First-principles data

HSE06 run on rhombohedral LaAlO3 (R-3c), Ca on La's site next to N on O's site, in its lowest form at each charge (remark: rough, as the host's stress is far from linear; depends on the cell's size; its two charges lie on unlike sites or axes; not checked against measurements) finished: pressure coefficient of ε(+4/+3) − EV = -23 meV/GPa, pressure coefficient of the energy separation from the (+4/+3) level up to the CBM = 13 meV/GPa
r²SCAN run on α-quartz silica, defect pair of substitutional Mg on the Si site and substitutional N on the O site, lowest-energy configuration for each charge state (remark: depends on the cell's size; not checked against measurements) finished: pressure coefficient of ε(+2/+1) − EV = -103 meV/GPa, pressure coefficient of the energy separation from the (+2/+1) level up to the CBM = 196 meV/GPa
HSE06 run on hexagonal lanthanum oxide (P-3m1, #164), defect pair of substitutional Hf on the La site and substitutional Hf on the La site, lowest-energy configuration for each charge state (remark: depends on the cell's size; its two charges lie on unlike sites or axes; not checked against measurements) finished: pressure coefficient of ε(+2/0) − EV = 3 meV/GPa, pressure coefficient of the energy separation from the (+2/0) level up to the CBM = 2 meV/GPa